Computed values

At the DFT-HSE06 level, the (11-20) surface plane of TlScGeBr₆ in P312, no. 149 (d_slab = 3.5 Å) shows an ionization potential (IP) of 7.14 eV. At the N12 level, the (11-20) surface of MgCdSTe in R3m (4.3 Å film) shows an ionization potential (IP) of 5.70 eV. According to MS-PBEl, the (110) SrCaSi surface in F-43m (12.9 Å thick) has an ionization potential (IP) of 3.02 eV. At the MVS level, a freestanding sheet of MoSSe in Pnnm (3-layer-thick film) shows an ionization potential (IP) of 5.53 eV. According to DFT (LDA), the (11-20) surface of CsAgSnCl6 in P312 (10.2 Å film) has an ionization potential (IP) of 6.43 eV. According to DFT (LDA), a freestanding sheet of PH<sub>4</sub>I in P4/nmm (2-layer-thick film) has an ionization potential (IP) of 6.78 eV. According to HSE06+D3, a freestanding sheet of Ga<sub>2</sub>TeS in P-3m1 (thickness 1 layer) (remark: doubtful) has an ionization potential (IP) of 5.25 eV. At the HISS+SOC level, the (11-20) RbZnP surface in P-6m2 (8.1 Å thick) shows an ionization potential (IP) of 3.85 eV.